Computed values

Task: estimate the G0W0@HSE06 with spin-orbit coupling result for BiInS2 (P6_3/mmc) (start: HSE06).
Answer: class margin from G₀W₀ quasiparticle energies 0.10 eV and E_inv (G0W0, negative for inverted bands) -0.16 eV

Q: What does G0W0@HSE06 with spin-orbit coupling give for Ru3Sn4Sb3 (Im-3m) (start: HSE06)?
A: The class margin from G₀W₀ quasiparticle energies is 0.90 eV and the E_inv (G0W0, negative for inverted bands) is 0.90 eV.

Task: estimate the G0W0@HSE06 with spin-orbit coupling result for BaHfSe3 (P6_3/mmc) (start: HSE06).
Answer: class margin from G₀W₀ quasiparticle energies 0.62 eV and E_inv (G0W0, negative for inverted bands) 0.62 eV

Task: estimate the G0W0@HSE06 with spin-orbit coupling result for zinc-blende ZnPo (start: HSE06).
Answer: class margin from G₀W₀ quasiparticle energies 0.16 eV and E_inv (G0W0, negative for inverted bands) -0.16 eV

Q: What does G0W0@HSE06 with spin-orbit coupling give for chalcopyrite CdGeAs2 (start: HSE06)?
A: The class margin from G₀W₀ quasiparticle energies is 0.56 eV and the E_inv (G0W0, negative for inverted bands) is 0.56 eV.

Task: estimate the G0W0@HSE06 with spin-orbit coupling result for PtSb2Te5 (P-3m1) (start: HSE06).
Answer: class margin from G₀W₀ quasiparticle energies 0.41 eV and E_inv (G0W0, negative for inverted bands) -0.41 eV

Q: What does G0W0@HSE06 with spin-orbit coupling give for SrSb2 (P2_1/m) (start: HSE06)?
A: The class margin from G₀W₀ quasiparticle energies is 0.31 eV and the E_inv (G0W0, negative for inverted bands) is -0.85 eV.